Simulation summary

Within r²SCAN, Ag₈TiHfMg₂ [Immm] is found to have a mean distance from Hf to its 10 nearest neighbours of 2.887 Å.